Computed values

gallium selenide (space group C2/m, #12), P-on-Se substitution, Wyck. 4i, x/a = 0.34, y/b = 0, z/c = 0.32
functional: DD-RSH-CAM
remark: further charges may be stable
transition level above valence band (0/-1): 0.70 eV
transition level below conduction band (0/-1): 1.82 eV

zinc beryllium selenide (ZnBeSe2) (space group I-42d, #122), vacancy on the Se sublattice
functional: r2SCAN with HSE06 band edges
remark: further charges may be stable
transition level above valence band (+2/0): 1.31 eV
transition level below conduction band (+2/0): 2.30 eV
transition level above valence band (0/-2): 2.96 eV
transition level below conduction band (0/-2): 0.65 eV

BaAs2O6 (space group C2/c, #15), Cr-on-As substitution, 4e site (0, 0.69, 0.25)
functional: r2SCAN with HSE06 band edges
transition level above valence band (+1/0): 1.69 eV
transition level below conduction band (+1/0): 3.31 eV
transition level above valence band (0/-1): 3.24 eV
transition level below conduction band (0/-1): 1.76 eV
transition level above valence band (-1/-2): 3.83 eV
transition level below conduction band (-1/-2): 1.17 eV

beta-Si3N4 (space group P63/m), Mg on Si's site
functional: DD-RSH-CAM
remark: further charges may be stable
transition level above valence band (0/-1): 1.45 eV
transition level below conduction band (0/-1): 5.47 eV
transition level above valence band (-1/-2): 2.27 eV
transition level below conduction band (-1/-2): 4.65 eV

InGaZnO4 (space group P2/m), Al on Zn's site next to interstitial F, an ordered alloy
functional: HSE06
remark: the host may rearrange around Al_Zn–F_i(+1)
transition level above valence band (+1/0): 0.48 eV
transition level below conduction band (+1/0): 2.50 eV

1T-zirconium disulfide, Sc-on-Zr substitution
functional: HSE06
transition level above valence band (0/-1): 0.02 eV
transition level below conduction band (0/-1): 1.69 eV

AgCu2TaSe4 (space group P-42m), W on Ta's site
functional: HSE06
transition level above valence band (+1/0): 1.19 eV
transition level below conduction band (+1/0): 1.12 eV
transition level above valence band (0/-1): 2.18 eV
transition level below conduction band (0/-1): 0.13 eV

zincblende beryllium telluride, F-on-Te substitution
functional: DD-RSH-CAM
remark: further charges may be stable
transition level above valence band (+1/-1): 2.00 eV
transition level below conduction band (+1/-1): 0.95 eV
transition level above valence band (-1/-2): 2.18 eV
transition level below conduction band (-1/-2): 0.76 eV